First-principles data

| Compound | Symmetry | System | Theory | Result |
|---|---|---|---|---|
| ordered In$_{0.5}$Ga$_{0.375}$Al$_{0.125}$N | P-4 | - | PBE0@PBE | calculated band gap 2.02 eV |
| double perovskite Ba$_2$ScNbO$_6$ | - | +1.6% equibiaxial strain in (001), other strain components zero | DFT-HSE06 | calculated smallest direct gap 4.130 eV |